First-principles data

SnCuO2, sheet by PBEsol (remark: doubtful) -> density of states within about 0.4 eV of the Fermi level 0.315 states/eV per atom
nickel monosilicide (Pmmn, orthorhombic), (001) surface, 9.4 Å slab by r2SCAN -> density of states within about 0.2 eV of the Fermi level 0.432 states/eV per atom